Computed values

At the HSE06 level, CsKRbBiF6 in R3 (remark: doubtful: it includes the strain energy of another functional's geometry) shows an enthalpy of mixing ΔH_mix from the R3 end members CsRb2BiF6 and CsK2BiF6 of -4.793 meV atom⁻¹.